Compound  Symmetry  System  Functional  Formation energy E_f [eV]
orthorhombic WTi  Pmmn  neutral W vacancy (VW) (next to 8 Ti and 6 W), supercell size: 32 atoms, chemical potential limit: Ti-rich  DFT (r2SCAN)  4.86
cubic Ni₄PdSc  F-43m  neutral Sc vacancy (VSc), 24-atom host supercell, chemical potentials taken from the elemental phases  DFT (PBEsol)  5.33